Calculated properties

With r²SCAN, we obtain for Mg2Pt(211) [#140] a γ_surf of 1.23 J m⁻².
With HSE06, on the structure from r²SCAN+U, we obtain for Mn2VO5 [Pnma] an ε∞ of 5.14.
With GGA-PBEsol, we obtain for Ga2GeTe(110) [#122] a γ_surf of 0.57 J m⁻².
Calculations on NaY2RuO6 [#14] with r²SCAN yield a G-modulus of 65 GPa and a Young's modulus of 165 GPa.
Calculations on IrCuB(101) [#43] with r²SCAN yield a γ_surf of 1.85 J m⁻².
Calculations on Zr2Be2Tl [Cmmm] with r²SCAN yield a magnetic moment per atom of 0.00 μ_B/atom.
With GGA-PBEsol, we obtain for Zr5CuIn3 [#193] a magnetic moment per atom of 0.00 μ_B/atom.
Calculations on PbHg2O4 [#12] with Boltzmann equation in r²SCAN yield a fractional contribution of intermode tunnelling to κph at room temperature from the phonon Boltzmann equation in r2SCAN of 2.05 %, a ratio of the largest to the smallest principal lattice thermal conductivity at room temperature calculated with r2SCAN of 2.95, a smallest principal value of the lattice thermal conductivity tensor at room temperature calculated with the r²SCAN functional of 3.52 W/mK, a mean fractional phonon linewidth ⟨Γ/ω⟩ at room temperature from r²SCAN of 2.3 % and an average κL at room temperature (BTE, r2SCAN) of 6.56 W/mK.